[HSE06] L12 TaCo3 (space group Pm-3m), -0.75% biaxial strain in the (001) plane: calculated energy band gap = 0.00 eV
[PET-MAD-S 1.6 (machine-learned potential)] Pb2CGe (space group P6_3mc, no. 186) (remark: without LO-TO splitting): highest optical phonon frequency at Γ = 449 cm-1
[HSE06] hexagonal diamond Si (space group P6_3/mmc, no. 194), -1% equibiaxial strain in (11-20): calculated Eg (direct) = 1.564 eV, strain energy = 2.904 meV/atom, mean in-plane stress (negative in compression) = -2.339 GPa; vs expt.: unstrained Si (diamond, Fd-3m): smallest direct gap = 3.3 eV (300 K)
[r²SCAN] Nb4CN3 (space group Amm2): room-temperature resistivity = 20.6 μΩ cm
[r²SCAN] NiAs-type ScTe (space group P6_3/mmc, no. 194), under uniaxial strain of -2% in the [1-100] direction: length of lattice vector c = 6.990 angstrom, ρ_calc = 5.638 g/cm^3, mean nearest-neighbor separation = 2.934 angstrom, minimum distance from Sc to its nearest neighbors = 2.934 angstrom, maximum distance from Sc to its first-shell neighbors = 2.946 angstrom, average Poisson strain = 0.550 %; vs expt.: unstrained ScTe (NiAs type, P63/mmc): a = 4.12, c = 6.748 Å (298 K); unstrained ScTe (hexagonal, P63/mmc): density = 5.65 g/cm³ (298 K)
[r²SCAN] ScMgAl intermetallic (space group Imma, no. 74): ρ_calc = 2.622 g/cm^3, mean nearest-neighbor separation = 2.924 angstrom, lattice constant a = 5.528 angstrom, cell parameter along the b axis = 5.610 angstrom, length of lattice vector c = 7.861 angstrom, average of the 16 shortest interatomic distances from the Sc site = 3.300 angstrom
[r²SCAN] cesium bromide (CsBr2) (space group C2/m, no. 12): average volume per atom = 47.0 Å³ per atom
[PBEsol] BaMg2AgZn intermetallic (space group I4mm, no. 107): frequency of the lowest Γ-point optical mode (negative values denote imaginary frequencies) = 84.37 cm-1